First-principles data

Crystal  Space group  Theory  Cell volume per atom [Å3/atom]
Ca2Mg2In2N  I41/amd  r2SCAN meta-GGA  21
Ca2NpO5  C2/c, #15  r²SCAN+U  15
C12H28Br12Cu6N4Pb  R-3  r²SCAN+rVV10  13
Cs2SrI2Cl2  I4/mmm, #139  r²SCAN+rVV10  43
Tl2InUI6  R3, #146  r²SCAN+U  48
Ca2ScPaN4  P2/m, #10  r2SCAN meta-GGA  14
Ti2NbSi  Cmcm, #63  r2SCAN meta-GGA  16
Ca3Ga2Sn2  Immm, #71  r2SCAN meta-GGA  27